Calculated properties

According to DFT (PBEsol), the band of the bend of OH bonded to Si and Zn (one mode per cell) at the reacting site after the step Zn-O-H* + Hf(NMe2)4 → Zn-O-Hf(NMe2)3* + HNMe2 (earlier: ZnMe2 binds at O-H and loses Me as CH4, then H2O replaces the grafted group's Me with OH, releasing CH4) on (101)-oriented alpha-cristobalite SiO₂ with 4.9 Q3 Si-OH surface sites per nm² (1.6 nm² surface cell) (remark: such values missed their lab check in r2SCAN+rVV10; the product may have lower forms) has a harmonic vibrational frequency of 1045 1/cm.